Simulation summary

Q: What does DFT-LDA give for PbSnSSe (Amm2) (-1% uniaxial strain along [100])?
A: The direction-averaged hole mass mh (harmonic mean) is 0.127 m0.